compound, space group, case, functional, remark, result
Pd₃Pt₂Ag(101) surface, P4/mmm, terminated by PdPt over PdAg, r2SCAN meta-GGA, -, magnetization integrated within the sphere around each topmost Pd atom 0.06 μB
α-Al2O3, R-3c, Cl on O's site next to interstitial O, r2SCAN meta-GGA, at or just beyond a band edge in HSE06, (-/3-) CTL above the VBM 7.53 eV
Zr2Al3, Fdd2, "(010) surface, ending in Zr over Al", r2SCAN meta-GGA, -, WF 3.12 eV
pentavanadium trisilicide (V₅Si₃), P6₃/mcm, hafnium dissolved at low concentration, r2SCAN meta-GGA, it replaces V; with a chemical potential of -0.6 eV for the replaced atom, enthalpy of solution from the pure element -0.98 eV
δ′-SrSiO3, P21/c, "N on O's site, site 4e at 0.32 0.06 0.54, in the growth that favours it most", r²SCAN with HSE06 band edges, -, "defect formation energy ΔHD,q (q = +3, EF = EV) -0.31 eV; defect formation energy ΔHD,q (q = +2, EF = EV) 0.45 eV; defect formation energy ΔHD,q (q = 0, EF = EV) 2.27 eV; defect formation energy ΔHD,q (q = -1, EF = EV) 4.50 eV"
Sr₃Mg₂Cu₂P₄(101̄1) surface, P3̄m1, "terminated by Cu over P, Sr, Mg and P, from the bulk band edges", r2SCAN meta-GGA, -, conduction band minimum below the vacuum level 2.62 eV
Cu2CdSiTe2Se2, Fmm2, "(010) surface, ending in half a plane of Cu over Te, from the bulk band edges", HSE06 hybrid DFT, -, ionization potential (IP) 5.54 eV
cubic Laves phase SrPd₂(111) surface, Fd3̄m, "terminated by Pd over Sr and, on the other side, terminated by Sr over 3 Pd", r2SCAN meta-GGA, -, surface energy averaged over both terminations 1.05 J m⁻²; mean tensile surface stress averaged over in-plane directions 2.3 N/m
AuCu3-type YSn3, Pm-3m, "(100) surface, ending in YSn over 2 Sn", r2SCAN meta-GGA, -, WF 3.65 eV
Mg₂SnGeP₄, I4̄, V_{P} center, r²SCAN with HSE06 band edges, -, (+/0) CTL above the VBM 0.87 eV; donor ionization energy (+/0) 1.40 eV; acceptor ionization energy (0/-) 1.21 eV; (0/-) CTL below the CBM 1.06 eV
TiGeO₄, P2₁/c, "F_{O} center, Wyckoff 4e, fractional coordinates (0.16, 0.19, 0.36), defect formation energy minimized over allowed chemical potentials", r²SCAN with HSE06 band edges, further charges may be stable, midgap formation energy -0.75 eV
KScO₂, R3̄m, "Hᵢ center, under the most favorable growth conditions for the defect", r²SCAN with HSE06 band edges, -, "defect formation energy ΔHD,q (q = +1, EF = EV) -1.26 eV; defect formation energy ΔHD,q (q = -1, EF = EV) 6.28 eV"
BaAlGe(101̄1) surface, P6̄m2, terminated by Ge over Ba, r2SCAN meta-GGA, -, WF 3.21 eV
FeP₃O₁₁(101̄) surface, C2/c, "terminated by O over O, from the bulk band edges", r²SCAN+U, -, conduction band minimum below the vacuum level 6.92 eV
Ag₃RhF₆(100) surface, C2/m, terminated by F over Ag, r2SCAN meta-GGA, -, perpendicular relaxation of the outermost fluorine atoms away from the slab's central plane -0.02 Å
NdAuSb, P63/mmc, "(0001) surface, ending in half a plane of Nd over Sb", r2SCAN meta-GGA, -, WF 2.14 eV
Sc2W3O12, Pbcn, "neutral W vacancy, site 4c at 0 0.98 0.25, W-rich", r2SCAN meta-GGA, -, ΔEf without atomic relaxation 19.17 eV; net magnetic moment change Δμ 2 μB
magnesium disulfate (MgS₂O₇), P1̄, "(101)-oriented surface, terminated by 2 O over SO₂, from the bulk band edges", HSE06 hybrid DFT, -, conduction band minimum below the vacuum level 2.34 eV
SbAsSe₃(012) surface, P2₁/m, "terminated by Se over Se and Sb, from the bulk band edges", HSE06 hybrid DFT, -, ionization potential (IP) 5.32 eV
NdRu2P2, I4/mmm, "(001) surface, ending in P over 2 Ru and, on the other side, ending in Nd over P", r2SCAN meta-GGA, -, surface energy averaged over both terminations 1.11 J m⁻²; mean tensile surface stress averaged over in-plane directions -0.1 N/m
TbPd₂Si₂(103) surface, I4/mmm, terminated by Pd over Si, r2SCAN meta-GGA, -, surface energy σ 1.39 J m⁻²
FeNi₂Rh(111) surface, P4/mmm, terminated by FeNi₂Rh over FeNi₂Rh, r2SCAN meta-GGA, -, perpendicular relaxation of the outermost iron atoms away from the slab's central plane -0.07 Å; perpendicular relaxation of the outermost nickel atoms away from the slab's central plane -0.07 Å; perpendicular relaxation of the outermost rhodium atoms away from the slab's central plane 0.00 Å
pyrite-type platinum dinitride(100) surface, -, "terminated by N over Pt, from the bulk band edges", HSE06 hybrid DFT, -, ionization potential (IP) 5.97 eV
Ba₂Hf₃O₈, C2/m, "Ba_{Hf} center, Wyckoff position 4h (0, 0.26, 0.5)", r²SCAN with HSE06 band edges, -, (-/2-) CTL above the VBM 1.72 eV; (-/2-) CTL below the CBM 3.98 eV